Computed values

C4H10N4S2 (P-1), at 4 GPa by rVV10 (remark: doubtful) → electron effective mass 2.22 m_e
skippenite (Bi2Se2Te), +4.5% biaxial strain in the (11-20) plane by HSE06+D3 → electron effective mass 0.17 m_e
HgCdMg2Te4 (I-4, tetragonal), -1.5% biaxial strain in the (001) plane by WC → electron effective mass 0.11 m_e
YGeTaO6 (P4_2nm, tetragonal) by DFT (PBEsol) → electron effective mass 1.11 m_e
PbZrMg2O6 (R3, rhombohedral) by HLE17 → electron effective mass 0.77 m_e
Ga4SiC4 (P6_3mc, hexagonal), +1.5% biaxial strain in the (0001) plane, other dimensions held by GLLB-SC → electron effective mass 0.27 m_e
ZrAl2PbO6 (R32, rhombohedral) by DFT (r2SCAN) → electron effective mass 1.31 m_e
C24F16N2 (P21/c) by rVV10 → electron effective mass 6.79 m_e
ordered NaSe0.5S0.5 (P6_3mc, hexagonal), +1.6% biaxial strain in the (10-10) plane by DFT (r2SCAN) → electron effective mass 0.40 m_e
Sn2SiSe3S (Cc) by DFT (LDA) → electron effective mass 0.44 m_e
BaAsTe2F (C2/m, monoclinic) by r²SCAN+D3(BJ) (remark: doubtful: the gap is so narrow that the bands may be inverted) → electron effective mass 0.08 m_e
Sn4PdNiFe2Ta4 (I-4, tetragonal) by r²SCAN+rVV10 → electron effective mass 0.85 m_e
ZnCdSe4 (P21/c), +2.25% shear strain between [001] and [010] by DFT (r2SCAN) (remark: doubtful) → electron effective mass 0.35 m_e
AuCs2H5 (I4mm, tetragonal), -3% biaxial strain in the (001) plane by TASK → electron effective mass 0.87 m_e
C4H8Cl2N8Zn (P2_1/c, monoclinic), at 1.5 GPa by r²SCAN+rVV10 → electron effective mass 2.37 m_e
AlGaS2Se (Cmc21), +1.6% biaxial strain in the (010) plane by mTASK (remark: doubtful) → electron effective mass 0.46 m_e
C6H6N4O2 (P-1), +1% biaxial strain in the (100) plane by HISS (remark: doubtful) → electron effective mass 2.17 m_e
ordered CdSe0.2Te0.8 (I-4, tetragonal), +6.75% shear strain between [110] and [001] by DFT (PBEsol) → electron effective mass 0.05 m_e
Tl2GeSe3 (P-1, triclinic), +1.5% biaxial strain in the (001) plane by hybrid DFT (HSE06) (remark: doubtful) → electron effective mass 0.58 m_e
TaK3SeTe3 (R3m, rhombohedral), +1% uniaxial strain along [0001], other dimensions held by DFT (r2SCAN) → electron effective mass 0.99 m_e
LiSeAsS (Cm, monoclinic) by SCAN (remark: doubtful) → electron effective mass 0.12 m_e
MgScNO (Pbcm), at 4.5 GPa by TASK → electron effective mass 0.68 m_e
NaBrF2 (R-3m, rhombohedral), at 5 GPa by GLLB-SC (remark: doubtful: the differences between the cells may be largely numerical noise or rounding) → electron effective mass 1.21 m_e
Al2SSe2 (I4_1md, tetragonal), -1.2% uniaxial strain along [110] by DFT (PBEsol) → electron effective mass 0.38 m_e
AgBSe2 (I-42d) by DFT (r2SCAN) → electron effective mass 0.22 m_e
wurtzite zinc telluride by DFT (LDA) → electron effective mass 0.08 m_e [lab value: ZnTe (cubic, F-43m): electron mass 0.122 m_e]
CaSrSi4O10 (P1, triclinic) by DFT (r2SCAN) → electron effective mass 0.44 m_e
SnMg2SiN4 (I-42m, tetragonal), at 4.5 GPa by DFT (PBEsol) → electron effective mass 0.24 m_e
Li10SiP2Se12 (P42mc), +0.5% uniaxial strain along [100] by DFT (r2SCAN) → electron effective mass 0.48 m_e
SnSrCs2GeTe4 (Cm, monoclinic) by DFT (r2SCAN) → electron effective mass 0.35 m_e
rhodochrosite (manganese carbonate) (R-3c, rhombohedral), +2% uniaxial strain along [0001] by DFT (PBEsol) → electron effective mass 1.49 m_e
ordered AlP0.5Sb0.5 (I-42d, tetragonal) by MS1 (remark: doubtful) → electron effective mass 0.33 m_e